Calculated properties

PBEsol predicts that InScZnO4 (R3m, #160) has a stiffness matrix element C13 of 95.61 GPa, a stiffness matrix element C33 of 227.0 GPa, a stiffness matrix element C44 of 51.46 GPa, a Poisson's ratio from the Hill-averaged bulk and shear moduli of 0.347, a longitudinal wave velocity of the polycrystalline aggregate of 6.457 km/s and an aggregate shear-wave velocity V_S of 3.127 km/s. PBE gives BAlSb2 (P-4m2, #115) (remark: doubtful) a stiffness matrix element C13 of 43.32 GPa, a stiffness matrix element C33 of 124.9 GPa and a stiffness matrix element C44 of 49.48 GPa. PBEsol gives TaC (P-6m2, #187) (at the lattice parameters of TaN) a stiffness matrix element C13 of 201.8 GPa, a stiffness matrix element C33 of 881.0 GPa, a stiffness matrix element C44 of 113.5 GPa, a Poisson's ratio from the Hill-averaged bulk and shear moduli of 0.311, a longitudinal wave velocity of the polycrystalline aggregate of 6.422 km/s and an aggregate shear-wave velocity V_S of 3.365 km/s. In experiments on unstrained TaC (face centered cubic, Fm-3m), the Poisson's ratio is 0.24. PBEsol predicts that ScInO3 (R-3, #148) has a stiffness matrix element C13 of 77.14 GPa, a stiffness matrix element C33 of 189.3 GPa, a stiffness matrix element C44 of 47.28 GPa, a Poisson's ratio from the Hill-averaged bulk and shear moduli of 0.306, a longitudinal wave velocity of the polycrystalline aggregate of 6.487 km/s and an aggregate shear-wave velocity V_S of 3.432 km/s. PBEsol predicts that NbZrCN (P4/mmm) has a stiffness matrix element C13 of 118.4 GPa, a stiffness matrix element C33 of 588.4 GPa, a stiffness matrix element C44 of 143.1 GPa, a Poisson's ratio from the Hill-averaged bulk and shear moduli of 0.237, a longitudinal wave velocity of the polycrystalline aggregate of 8.393 km/s and an aggregate shear-wave velocity V_S of 4.929 km/s. PBE gives SnSi5C6 (P3m1, #156) a stiffness matrix element C13 of 54.31 GPa, a stiffness matrix element C33 of 481.2 GPa, a stiffness matrix element C44 of 128.7 GPa, a Poisson's ratio from the Hill-averaged bulk and shear moduli of 0.181, a H_V (empirical estimate) of 23.47 GPa and a longitudinal wave velocity of the polycrystalline aggregate of 9.967 km/s. AM05 predicts that AgAu3O2 (R-3m, #166) has a stiffness matrix element C13 of 71.23 GPa, a stiffness matrix element C33 of 103.2 GPa, a stiffness matrix element C44 of 2.22 GPa, a Poisson's ratio from the Hill-averaged bulk and shear moduli of 0.446, a longitudinal wave velocity of the polycrystalline aggregate of 2.929 km/s and an aggregate shear-wave velocity V_S of 0.917 km/s. PBEsol predicts that Al2AsSb (P3m1, #156) has a stiffness matrix element C13 of 31.08 GPa, a stiffness matrix element C33 of 127.4 GPa, a stiffness matrix element C44 of 25.60 GPa, a Poisson's ratio from the Hill-averaged bulk and shear moduli of 0.277, a H_V (empirical estimate) of 4.820 GPa and a longitudinal wave velocity of the polycrystalline aggregate of 5.087 km/s.